Computed values

interface between Si4O5N2 and Si(001), Si dangling bond (backed by three Si, a centre of the Pb family) with added O near the interface, 0.9 Å into the Si from interface 1
functional: HISS
remark: one site in one model; the site was built around H, so may be tight; a lower structure may be missing; the passivant also bonds to other atoms; its rebonding leaves an atom further out short of a bond; not checked against measurements
dissociation energy for release of a free O atom, defect charge q = +1 in both initial and final states: 6.83 eV
dissociation energy for release of a free O atom, defect charge q = 0 in both initial and final states: 6.43 eV
dissociation energy for release of a free O atom, defect charge q = -1 in both initial and final states: 6.48 eV
E_bind (isolated O atom reference, EF = E_VBM(Si), > 0 if bound): 6.76 eV
O detachment energy to a free atom (electron chemical potential at Si midgap, positive if bound): 6.43 eV
energy gained on binding a free oxygen atom when the Fermi level lies at the conduction band minimum of silicon: 6.47 eV

N vacancy with added O near the interface of Si3N4 on the polar faces of Al0.25Ga0.75N, 3.9 Å into the Al0.25Ga0.75N from interface 1, the metal face, (0001), of Al0.25Ga0.75N against Si3N4
functional: HISS
remark: one site in one model; not checked against measurements
dissociation energy for release of a free O atom, defect charge q = +1 in both initial and final states: 8.07 eV
dissociation energy for release of a free O atom, defect charge q = 0 in both initial and final states: 7.20 eV
dissociation energy for release of a free O atom, defect charge q = -1 in both initial and final states: 6.71 eV
energy gain upon attaching an isolated oxygen atom with the electron chemical potential at the VBM of Al0.25Ga0.75N: 5.94 eV
O binding energy relative to the gas-phase atom (positive when bound, EF midway between the VBM and CBM of Al0.25Ga0.75N): 8.07 eV
BE w.r.t. free O atom (positive = bound, EF at Al0.25Ga0.75N CB edge): 6.71 eV